crystal, symmetry, system, method, remark, result
Au2Ag3Pd3In2, Pm, "Pm ordered phase, 58% dissimilar pairs", DFT-PBE, -, density of states within about 0.2 eV of the Fermi level 0.339 states/eV per atom
Cd4S2SeTe, Pmm2, at 1.5 GPa, r²SCAN+rVV10, -, density of states within about 0.2 eV of the Fermi level 0.133 states/eV per atom
Pb4C3Ge, P-4m2, +3% (001) biaxial strain, revPBE+D3(BJ), -, "density of states within about 0.2 eV of the Fermi level 0.220 states/eV per atom; mean in-plane stress, positive in tension 2.095 GPa"
ZrWN2, R-3m, -, DFT-PBE, -, density of states within about 0.2 eV of the Fermi level 0.487 states/eV per atom; mean Fermi velocity 6.030 10⁵ m/s
Fe5Co2Pd2Ni, Amm2, uniaxially strained by +2% along [100], DFT-PBEsol, -, "density of states within about 0.2 eV of the Fermi level 0.874 states/eV per atom; spin polarisation near the Fermi level -65.91 %; largest spin moment on one atom 2.802 μB; energy relative to the unstrained cell 2.434 meV/atom; uniaxial stress, positive in tension 2.868 GPa"
RuCuAl2, P4/mmm, "-3% biaxial strain in the (100) plane, other dimensions held", DFT-PBE, -, "density of states within about 0.2 eV of the Fermi level 0.294 states/eV per atom; mean Fermi velocity 6.628 10⁵ m/s; mean in-plane stress, positive in tension -12.27 GPa"
LiLaVAs2, Pmmm, +1.2% biaxial strain in the (100) plane, rSCAN, -, density of states within about 0.2 eV of the Fermi level 0.504 states/eV per atom; spin polarisation near the Fermi level 20.39 %; largest spin moment on one atom 2.215 μB
IrGe, Pnma, -1% (001) biaxial strain, TPSS, -, "density of states within about 0.2 eV of the Fermi level 0.522 states/eV per atom; energy relative to the unstrained cell 2.411 meV/atom; mean in-plane stress, positive in tension -2.637 GPa"
TaSiC2, R3m, -, DFT-PBEsol, -, density of states within about 0.2 eV of the Fermi level 0.383 states/eV per atom; mean Fermi velocity 3.733 10⁵ m/s; shear modulus (Hill average) 92.83 GPa; Young's modulus (Hill average) 242.6 GPa; elastic constant C11 400.7 GPa; elastic constant C12 122.9 GPa
WMo2, Fmmm, +1% (100) biaxial strain, rev-vdW-DF2, -, "density of states within about 0.2 eV of the Fermi level 0.556 states/eV per atom; mean Fermi velocity 7.604 10⁵ m/s; energy relative to the unstrained cell 5.277 meV/atom; mean in-plane stress, positive in tension 5.301 GPa"
Na2ScBiSb, P4/nmm, P = 1 GPa, rVV10, -, density of states within about 0.2 eV of the Fermi level 0.811 states/eV per atom
Mn2FePt3, Cmmm, -, DFT (LDA), doubtful, density of states within about 0.2 eV of the Fermi level 1.241 states/eV per atom; spin polarisation near the Fermi level 29.07 %